Computed values

WC predicts that Y3PSb2 (100) (space group I4/mmm, no. 139) (6.3 Å film) has a density of states within about 0.2 eV of the Fermi energy of 0.497 states/eV per atom. r2SCAN meta-GGA gives a neutral vacant germanium site in Ti5Ge3O (space group P6_3/mcm, no. 193) (36-atom cell) an average nearest-neighbor outward relaxation at the defect site of -0.034 Å and a largest displacement of a host atom of 0.113 Å. HSE06 hybrid DFT predicts that strontium-site calcium in Sr4SbAs (space group P4/mmm, no. 123) (1 in 16) has a density of states within about 0.4 eV of the Fermi energy of 0.417 states/eV per atom. HSE06 hybrid DFT predicts that FeCoPt2Ni3 (space group P2/m, no. 10) has a density of states within about 0.4 eV of the Fermi energy of 0.351 states/eV per atom, a spin polarization near the Fermi level of -28.58 % and a largest local spin magnetic moment μ_spin of 3.430 μ_B. r2SCAN meta-GGA predicts that V5Se4 (space group I4/m, no. 87) has a density of states within about 0.4 eV of the Fermi energy of 0.706 states/eV per atom. HSE06 hybrid DFT gives a sheet of Pd3V2S8 an electron affinity of 4.85 eV. DFT-LDA predicts that arsenic-site selenium (next to 4 In) in In3AlAs2Sb2 (space group Pmm2, no. 25) (1 in 8) (remark: doubtful: it includes the strain energy of another functional's geometry) has an energy of substitution of -0.04 eV. r2SCAN meta-GGA gives MgY2Rh3 (space group P-3m1) a unit-cell edge length a of 4.692 Å and a lattice constant c of 11.50 Å.